Simulation summary

Compound & Space group & System & Theory & Result \\
\hline
Sc4CO3 & No. 139 & - & r²SCAN & net magnetic moment μ 0.00 Bohr magnetons per atom \\
MgZr3C2N2 & R-3m & - & r²SCAN & atomic volume 12.3 Å^3/atom \\
TaNBrCl & No. 12 & - & r²SCAN+rVV10 & bulk modulus 30 GPa \\
LiAg2SbS4 & No. 82 & - & an optimally tuned hybrid with spin-orbit coupling & theoretical electronic band gap 2.22 eV \\
Cr31Rh5Al4 & P4/mmm & - & r²SCAN & bulk modulus 124 GPa \\
Sc3GeN3 & No. 8 & spin-paired calculation & r²SCAN & formation enthalpy -1.63 eV atom⁻¹ \\
PtTe4 & No. 10 & - & r²SCAN+rVV10 & net magnetic moment μ 0.00 Bohr magnetons per atom \\
(001)-oriented CaB2C2 surface & No. 127 & - & r²SCAN & surface energy 1.33 J m⁻² \\
BaPdS & I4/mmm & - & HSE06 & theoretical min. direct gap 0.86 eV; theoretical energy gap including spin-orbit interaction 0.74 eV \\
Ir3Sn7 & Im-3m & - & r²SCAN & density 11.16 g/cc; energy relative to competing phases 23 meV/atom; E_coh per atom 4.67 eV atom⁻¹; N(EF) 0.09 per eV per atom \\
Cr2VBO6 & P-1 & - & r²SCAN & net magnetic moment μ 0.00 Bohr magnetons per atom \\
Ga2AlP3HCl & No. 12 & - & HSE06 & theoretical electronic band gap 2.30 eV \\
CdSb2O6 & No. 149 & - & r²SCAN & atomic volume 12.6 Å^3/atom \\
Cd5Fe6O14 & Cmc21 & - & r²SCAN & formation enthalpy -1.43 eV atom⁻¹ \\
Li6PbZnGa4F24 & No. 149 & - & r²SCAN+rVV10 & bulk modulus 88 GPa \\
Tm3Pd2In3 & No. 189 & - & r²SCAN & density 9.89 g/cc; energy relative to competing phases 12 meV/atom; N(EF) 0.50 per eV per atom \\
Ca7MnTaW7O32 & No. 1 & - & r²SCAN+U+rVV10 & formation enthalpy -2.76 eV atom⁻¹ \\
Tl3Nd3WO12 & R3 & - & r²SCAN & density 8.46 g/cc; energy relative to competing phases 35 meV/atom \\
CaSc4InN3 & No. 63 & - & r²SCAN & theoretical electronic band gap 0.00 eV \\
Na6MgCd8Al8P16 & No. 1 & - & HSE06 & theoretical electronic band gap 2.12 eV \\
Na4CuCl5 & C2/m & - & HSE06 & theoretical electronic band gap 4.59 eV \\
C14 HfAl2 & P63/mmc & (10-10) surface & PBEsol & surface energy 1.86 J m⁻² \\
CuReO4 & No. 63 & - & HSE06 & atomic volume 18.3 Å^3/atom \\
CrTi4TaO12 & No. 65 & - & HSE06 & atomic volume 10.5 Å^3/atom \\